crystal & symmetry & system & functional & remark & result \\
\hline
potassium lanthanum tantalum oxide (KLa$_{2}$TaO$_{6}$) & R3, rhombohedral & Mo substitutional on Ta, 1 in every 4 substituted & TASK & - & net spin magnetisation per cell 1 Bohr magnetons; maximum site-projected spin moment 0.829 Bohr magnetons \\
Ti3AuAl2 & P4/mmm & neutral Ti-on-Au antisite, 24-atom cell & HSE06 & - & density of electronic states g(E) within roughly 0.4 eV on either side of the Fermi level 0.681 states/eV per atom \\
In2S & P21/m & - & HSEsol & - & theoretical bandgap 0.00 eV \\
Mn$_{3}$Co$_{5}$Ni$_{2}$ intermetallic & P4/mmm, tetragonal & (110)-oriented surface, thickness t = 5.2 Å & PBEsol & not the ground state & surface energy γ 2.86 J/m2 \\
uranium rhodium carbide (U$_{2}$RhC$_{2}$) & I4/mmm, tetragonal & (001)-oriented surface, thickness t = 18.5 Å & PBEsol+SOC & doubtful & density of electronic states g(E) within roughly 0.2 eV on either side of the Fermi level 2.066 states/eV per atom; maximum site-projected spin moment 1.011 Bohr magnetons; largest absolute orbital contribution to an atom's magnetic moment 1.166 Bohr magnetons \\
Ba3Au4 & Immm & (100) surface, 10.9 Å film & vdW-DF3-opt1 & - & density of electronic states g(E) within roughly 0.2 eV on either side of the Fermi level 0.649 states/eV per atom \\
K$_{2}$MgC$_{2}$O$_{6}$ & R$\bar{3}$m, rhombohedral & - & r2SCAN+D4 & - & theoretical largest gap near E$_{F}$ 4.898 eV; theoretical highest occupied to lowest unoccupied eigenvalue gap 4.898 eV \\
Au3Sn4 & - & (100) film, about 8 Å thick (on the ordered crystal's own axes), with Ge for the outermost Sn & PBEsol & doubtful & electron work function 4.38 eV \\
VIr$_{3}$ intermetallic & Pm$\bar{3}$m, cubic & Ta substitutional on vanadium, 1 in every 8 substituted & r2SCAN & - & density of electronic states g(E) within roughly 0.4 eV on either side of the Fermi level 0.532 states/eV per atom \\
SrMg$_{2}$Pt intermetallic & Cmcm, orthorhombic & (001)-oriented surface, thickness t = 16.2 Å & PBEsol & - & surface energy γ 0.79 J/m2 \\
Tl$_{2}$TcFCl$_{5}$ & I4mm, tetragonal & - & PET-MAD-S 1.6 (machine-learned potential) & - & formation energy per atom -1.21 eV atom⁻¹ \\
BaPt2Al2 & I4/mmm & (100) surface, 8.5 Å film & PBEsol & - & theoretical bandgap 0.00 eV \\
barium palladium tin silicide (BaPdSnSi$_{2}$) & I4mm, tetragonal & Au substitutional on Pd, 1 in every 5 substituted & r2SCAN & - & density of electronic states g(E) within roughly 0.4 eV on either side of the Fermi level 0.316 states/eV per atom \\
titanium chromium arsenide (TiCrAs) & P$\bar{6}$2m, hexagonal & (10$\bar{1}$0)-oriented surface, thickness t = 11.4 Å & CHGNet 0.3.0 (machine-learned potential) & - & surface energy γ 1.06 J/m2 \\
yttrium gallium sulfide (Y$_{3}$GaS$_{6}$) & Cmc2$_{1}$, orthorhombic & Ge substitutional on Ga, 1 in every 4 substituted & HSE06 & - & unit-cell edge length a 10.66 Å; lattice constant b 13.28 Å; unit cell dimension c 6.485 Å; average distance from the impurity site to the 4 nearest atoms 2.373 Å; lattice volume change on a per-atom basis 0.463 % \\
cesium mercury aluminum fluoride (CsHgAlF$_{6}$) & P312, trigonal & neutral H interstitial, 27-atom supercell, referenced to the pure elements & HSE06 & doubtful: it includes the strain energy of another functional's geometry & energy of formation 0.47 eV \\
Pd$_{2}$AsTe & P$\bar{6}$m2, hexagonal & (11$\bar{2}$0)-oriented surface, thickness t = 7.9 Å & HSE06 & - & theoretical bandgap 0.00 eV \\
NbCr & Pm-3m & (110) surface, 4.3 Å film & r2SCAN & - & surface energy γ 2.26 J/m2 \\
magnesium nickel nitride (MgNiN) & P4$_{2}$/mmc, tetragonal & Mn substitutional on Mg, 1 in every 8 substituted & OFR2 & doubtful: it includes the strain energy of another functional's geometry & substitutional energy 0.91 eV \\
Ti3Pd4 & I4/mmm & (001) surface, 10.2 Å film & HSE06 & - & theoretical bandgap 0.00 eV \\
Ni5As2 & Ibam & (110) surface, 10.3 Å film & LDA & doubtful: it includes the strain energy of another functional's geometry & surface energy γ 1.60 J/m2 \\
Pb3S2Se & P21/m & (100) surface, 14.6 Å film & r2SCAN & - & surface energy γ 0.39 J/m2 \\
indium aluminum phosphide (InAl$_{5}$P$_{6}$) & C222, orthorhombic & - & HSE06 & - & theoretical largest gap near E$_{F}$ 2.328 eV; theoretical highest occupied to lowest unoccupied eigenvalue gap 2.328 eV \\
Ti4Mn4VFe3Al4 & P-43m & - & MS2 & - & net magnetization 0.69 μB per atom \\